Simulation summary

PBE0@PBE gives SnHfSiO6 (P1) a theoretical min. direct gap of 5.930 eV.